DFT results

compound, space group, experimental value, functional, ΔE_f [eV atom⁻¹]
cubic thulium dihydride, -, formation enthalpy = -224 kJ/mol, PBEsol, -0.78
Ag3Ge5As2P4, "I-42m, no. 121", -, r2SCAN, -0.04
CuBe2BS4, Pmn21, -, r2SCAN, -0.83
In4S3, Pnnm, -, r2SCAN+rVV10, -0.58
rock-salt barium monoselenide, "Fm-3m, no. 225", formation enthalpy = -89 kcal/mol (298.15 K), r2SCAN+rVV10, -2.40
MgAs2Br2, "R-3m, no. 166", -, rev-vdW-DF2, -0.89
indium(III) tungstate (In2W3O12), "Pm, no. 6", -, r2SCAN, -2.12
Sc2C, P-3m1, -, r2SCAN, -0.55
Be2MgS3, "R3m, no. 160", -, HSE06, -1.19
InGeTaO6, P42nm, -, r2SCAN, -2.30
Zn2SiS2, "Pmn21, no. 31", -, r2SCAN, -0.76
UMgBa2O6, "Fm-3m, no. 225", formation enthalpy = -3245.9 kJ/mol (298.15 K), r2SCAN, -3.31
La6CuCd2, P-62m, -, PBEsol, -0.16
SnPbSe2, "P21/c, no. 14", -, r2SCAN+rVV10, -0.56
zirconium(IV) selenide (ZrSe2), "R-3m, no. 166", -, r2SCAN+rVV10, -1.56
B3O3N, "R32, no. 155", -, HSE06, -2.05